Computed values

| crystal | space group | theory | average volume per atom [Å^3/atom] |
|---|---|---|---|
| Mg2C | Fm-3m | DFT (PBEsol) | 13.3 |
| HfRhAs | P-62m | r2SCAN meta-GGA | 16.3 |
| CaYPS | R3m | DFT-LDA | 21.8 |
| orthorhombic SrCa₃Au₆Ag₂ | F222, orthorhombic | PET-OMat-S (machine-learned potential) | 24.1 |